Simulation summary

[PBEsol] antifluorite Mg2Ge (Fm-3m): V/N = 21.4 A^3/atom